{"formula": "Sr2OI2", "sg": "Ibam, No. 72", "case": "under biaxial strain of +1% in the (100) plane", "xc": "HSE06@PBE", "theoretical E_g^dir [eV]": 4.361}
{"formula": "wolframite nickel(II) tungstate", "xc": "BLYP", "remark": "not the ground state", "magnetization M [μB per atom]": 0.33}
{"formula": "rhodium metal", "sg": "Fm-3m, No. 225", "experiment": "a = 3.804 Å (cF4), density 12.4 g/cm³ (cubic)", "xc": "PBE", "lattice parameter along the a axis [angstrom]": 3.829, "ρ_calc [g cm⁻³]": 12.18, "average nearest-neighbor distance ⟨d_NN⟩ [angstrom]": 2.708}
{"formula": "strontium subnitride", "sg": "R-3m, No. 166", "xc": "r²SCAN", "remark": "doubtful: it includes the strain energy of another functional's geometry", "formation enthalpy [eV/atom]": -0.71}
{"formula": "Al2NP", "sg": "P-4m2, No. 115", "xc": "MACE-MPA-0 (machine-learned potential)", "single-crystal elastic constant C44 [GPa]": 79.84, "Poisson's ratio from the Hill-averaged bulk and shear moduli": 0.318, "Vickers hardness (empirical model) [GPa]": 7.933, "aggregate compressional wave velocity V_P [km/s]": 8.406, "S-wave velocity of the polycrystalline material [km/s]": 4.346, "Debye temperature Θ_D from the average sound velocity [K]": 590.4}
{"formula": "KMgLuH6", "sg": "P3m1", "xc": "r²SCAN", "theoretical E_g^dir [eV]": 2.688}
{"formula": "In3TeSeS", "sg": "Cm, No. 8", "xc": "r²SCAN+D3(BJ)", "minimum distance from In to its nearest neighbors [angstrom]": 2.528, "longest In bond length in the first coordination shell [angstrom]": 2.839}
{"formula": "CoAuCu2Sn4", "sg": "P3m1, No. 156", "xc": "PET-OMat-S (machine-learned potential)", "average volume per atom [Å^3/atom]": 19.7}